Within DFT (r2SCAN), garnet-type La3Lu2Ga3O12 is found to have a shear modulus of 68 GPa and an elastic modulus of 177 GPa. SbSiTe3 [R-3] was studied in r2SCAN+D4 with independent particles and HSE06's gap, where absorption reaches 1 per μm (remark: by direct transitions alone, 0.28 eV above the indirect gap), where its optical absorption edge taken at α = 1 μm⁻¹ equals 1.24 eV. Within HSE06, on the structure from r2SCAN+U, gamma-LiFeO2 is found to have an electronic contribution to the dielectric constant of 5.06. Ta3C [R-3m] was studied in DFT (r2SCAN), where its volume equals 15.1 Å3/atom. Cu2HgGeTe3Se [Cm] was studied in r2SCAN+rVV10, where its shear modulus equals 23 GPa and its elastic modulus equals 60 GPa. Ba2PrSbO6 [R-3] was studied in r2SCANh, where its formation energy equals -2.84 eV per atom. Within DFT (r2SCAN), the (110) face of monoclinic BaIrO3 [C2/m] is found to have a surface energy σ of 0.96 J m-2. Within hybrid DFT (HSE06), YAlGeO5 [Pbam] is found to have a volume of 10.5 Å3/atom. Within DFT (r2SCAN), the (211) surface of Co2O3 [Pbcn] (no spin) is found to have a surface energy σ of 2.34 J m-2. kesterite-type Cu2ZnGeTe4 was studied in DFT (r2SCAN), where its light transmittance τ_v of a layer of thickness 200 nm under daylight illumination equals 1 %, its LSPR quality factor −ε′/ε″ (λ = 555 nm) equals 0.00, its reflectivity at 555 nm equals 30 % and its polarization contrast in reflectance at 555 nm equals 4 points. The (131) face of MnCoB3 [Cmcm] was studied in DFT (r2SCAN), where its E_vac − E_F equals 5.01 eV. Fe5CoGe6 [P2/m] was studied in DFT (r2SCAN), where its incompressibility equals 123 GPa. Within r2SCAN+U, MgV2O4 [I41/a] is found to have a formation energy of -2.70 eV per atom. Within r2SCAN+rVV10, calibrated, Sr2Fe3Sb(PO4)6 [R3] is found to have a ¹²¹Sb isomer shift of 8.98 mm/s. Within DFT (r2SCAN), the (103) face of Sc3TaRu4 [I4/mmm] is found to have a surface energy σ of 2.46 J m-2. Li2Ni5O9 [P1] was studied in DFT (r2SCAN) (remark: the magnetic order is undecided), where its net magnetization equals 0.00 μ_B/atom.